β-Si3N4 (space group P63/m), interstitial Ta, charge +2, spin 3/2, about S6 symmetry, nucleus: N with 3 Si at 1.77 to 1.79 Å and 1 Ta at 2.37 Å, 2.37 Å from the atom with the most spin, mean of 6 alike
functional: HSE06
¹⁴N isotropic hyperfine coupling constant: -0.66 MHz
¹⁴N anisotropic hyperfine constant b (A∥ = a + 2b): -0.24 MHz
¹⁴N nuclear quadrupole coupling constant: -1.19 MHz
quadrupolar asymmetry parameter ηQ: 0.22
net unpaired spin inside the atomic Voronoi polyhedron: 0.041 electrons
s-orbital spin population in the atom's PAW sphere: -0.001 electrons

α-GaN, Sn-for-Ga substitution complexed with a missing Ga atom (SnGa–VGa), charge -1, spin 1/2, about C1 symmetry, nucleus: N with 4 Ga at 1.94 to 1.96 Å, 2.97 Å from the atom with the most spin, the higher in isotropic coupling's size of 2 such
functional: r2SCAN on HSE06 geometries
remark: in a test radical the isotropic part was over 25% off the all-electron value
¹⁴N isotropic hyperfine coupling constant: 5.69 MHz
¹⁴N anisotropic hyperfine constant b (A∥ = a + 2b): 2.29 MHz

sinoite (Si2N2O), interstitial H (H_{i}), charge 0, spin 1/2, about Cs symmetry, nucleus: N with 3 Si at 1.72 to 1.73 Å, 2.92 Å from the atom with the most spin, mean of 2 alike
functional: HSE06
remark: this charge is never the stable one
¹⁴N isotropic hyperfine coupling constant: 0.37 MHz
¹⁴N anisotropic hyperfine constant b (A∥ = a + 2b): 0.49 MHz
¹⁴N nuclear quadrupole coupling constant: -2.25 MHz
quadrupolar asymmetry parameter ηQ: 0.06
net unpaired spin inside the atomic Voronoi polyhedron: 0.006 electrons
local p-channel spin population (PAW-sphere projection): 0.004 electrons